{"compound": "magnesium vanadium rhodium boride (Mg2VRh5B2)", "space_group": "P4/mbm", "method": "r²SCAN", "elastic constant C11 [GPa]": 308, "elastic constant C12 [GPa]": 153, "elastic constant C13 [GPa]": 136, "elastic constant C33 [GPa]": 407, "elastic constant C44 [GPa]": 98.7, "elastic constant C66 [GPa]": 91.7}
{"compound": "manganese diboride", "space_group": "Immm", "method": "r²SCAN", "average Bader volume per Mn atom [Å^3]": 8.2, "average Bader volume per B atom [Å^3]": 6.9}
{"compound": "bismuth gold oxide (Bi3AuO7)", "space_group": "C2221", "method": "r²SCAN", "maximum ρλ over the transport axes [×10⁻¹⁶ Ω m²]": 346}
{"compound": "Cd3Ga2Cl8", "space_group": "C2/m", "method": "r2SCAN+rVV10", "valence band DOS mass [mₑ]": 5.0, "valence band effective density of states Nv at 300 K [cm⁻³]": 2.8e+20, "valence-band separation Ev1 − Ev2 [eV]": 0.09}
{"compound": "manganese iron germanide (Mn3FeGe2)", "space_group": "Ibam", "method": "r²SCAN", "iron electric field gradient (Vzz) [×10²¹ V/m²]": 3.46, "EFG asymmetry parameter η at the Fe site": 0.86, "germanium electric field gradient (Vzz) [×10²¹ V/m²]": -3.44, "EFG asymmetry parameter η at the Ge site": 0.06, "Ge quadrupolar coupling magnitude [MHz]": 16.3, "frequency of the uppermost Ge NQR line [MHz]": 2.72}
{"compound": "Ni2PdSn4", "space_group": "R-3m", "method": "r²SCAN", "G [GPa]": 49.7, "E [GPa]": 130, "transverse contraction ratio": 0.30, "density ρ [g/cm3]": 8.69, "inverse volume compressibility [GPa]": 111, "A^U": 0.36}
{"compound": "strontium gold silicide (Sr2AuSi)", "space_group": "Amm2", "method": "r²SCAN", "Bader partial charge averaged over Sr sites [e]": 1.33, "Bader partial charge averaged over Au sites [e]": -1.67, "Bader partial charge averaged over Si sites [e]": -0.98}
{"compound": "β-rubidium carbonate", "method": "r2SCAN shifted to the HSE06 gap", "index of refraction along a at a wavelength of 589 nm": 1.49, "refractive index nb at 589 nm": 1.58, "real part of the refractive index for E ∥ c at 589 nm": 1.57}
{"compound": "Mg4TeSe3", "space_group": "R3m", "method": "HSE06", "calculated bandgap energy [eV]": 2.5}
{"compound": "YPdP", "space_group": "Pnma", "method": "r²SCAN", "L*": 73, "a*": 0.00, "CIELAB b*": 0.00, "chroma C*": 0.00}
{"compound": "intermetallic Sc3Co2In3", "space_group": "Immm", "method": "r²SCAN", "elastic constant C44 [GPa]": 56.8, "elastic constant C55 [GPa]": 59.8, "elastic constant C66 [GPa]": 58.6}
{"compound": "tantalum vanadium oxide (TaVO4)", "space_group": "C2/m", "method": "r2SCAN+U", "elastic constant C46 [GPa]": -1.5}
{"compound": "intermetallic Nb3Ru3Ir2", "space_group": "Pmmm", "system": "99Ru Mössbauer spectrum", "method": "r²SCAN", "mean IS (vs. metallic Ru) [mm/s]": -0.02}
{"compound": "platinum rhodium sulfide (PtRh2S4)", "space_group": "Fd-3m", "method": "r²SCAN", "R at λ = 450 nm [%]": 48, "R at λ = 550 nm [%]": 46, "R at λ = 633 nm [%]": 48, "R at λ = 650 nm [%]": 48}
{"compound": "intermetallic NbCoNiPt", "space_group": "Pmmm", "method": "r²SCAN", "elastic constant C44 [GPa]": 113, "elastic constant C55 [GPa]": 144, "elastic constant C66 [GPa]": 152}
{"compound": "K3(AsF6)Cl2", "space_group": "C2/m", "method": "r²SCAN", "Cl 3p orbital occupancy per atom": 5.8, "DOS-weighted average of E − E_VBM over occupied Cl 3p states [eV]": -0.50, "F 2p orbital occupancy per atom": 5.6, "DOS-weighted average of E − E_VBM over occupied F 2p states [eV]": -4.37}
{"compound": "intermetallic ScHf2Co", "space_group": "Pnma", "method": "r²SCAN", "Hf quadrupolar coupling magnitude [MHz]": 1292, "frequency of the uppermost Hf NQR line [MHz]": 263, "cobalt electric field gradient (Vzz) [×10²¹ V/m²]": 8.11, "EFG asymmetry parameter η at the Co site": 0.11, "Co quadrupolar coupling magnitude [MHz]": 82.3, "frequency of the uppermost Co NQR line [MHz]": 17.6}
{"compound": "calcium platinum phosphide (CaPtP2)", "space_group": "P2/m", "method": "r²SCAN", "free-carrier plasma frequency [eV]": 2.15, "√⟨v_F²⟩ [×10⁵ m/s]": 6.52, "figure of merit ρ0λ [×10⁻¹⁶ Ω m²]": 73.2, "minimum unscreened plasma frequency [eV]": 1.39, "plasma frequency along the direction where it is highest [eV]": 2.47, "ρλ along the most favorable axis [×10⁻¹⁶ Ω m²]": 57.3}
{"compound": "BiCo2GaS6", "space_group": "P21/m", "method": "r2SCAN shifted to the HSE06 gap", "RI at 589 nm (30° from the c axis)": 4.01, "refractive index n at 55° from [100] (λ = 589 nm)": 4.47, "refractive index nb at 589 nm": 4.91}
{"compound": "Hf4Fe3Rh", "space_group": "Pmmm", "method": "r²SCAN", "elastic constant C44 [GPa]": 104, "elastic constant C55 [GPa]": 63.8, "elastic constant C66 [GPa]": 62.5}
{"compound": "ZnGa2SiAs4", "space_group": "I-42m", "method": "r²SCAN", "valence-band separation Ev1 − Ev2 [eV]": 0.00}
{"compound": "Cs2NaAlAs2", "space_group": "Ibam", "method": "r2SCAN+rVV10", "cell volume per atom [Å³/atom]": 30}
{"compound": "C20H14N2", "space_group": "P-1", "method": "r2SCAN+rVV10", "G [GPa]": 5.7, "E [GPa]": 15.0, "transverse contraction ratio": 0.31, "density ρ [g/cm3]": 1.33, "inverse volume compressibility [GPa]": 10.9, "A^U": 12}
{"compound": "intermetallic Ti2NbZn3", "space_group": "P4/mmm", "method": "r²SCAN", "G [GPa]": 71.9, "E [GPa]": 182, "transverse contraction ratio": 0.26, "density ρ [g/cm3]": 6.86, "inverse volume compressibility [GPa]": 129, "A^U": 1.2}